SrZnBi2 in Pnma, no. 62; r2SCAN+rVV10; V/N 29.4 Å³/atom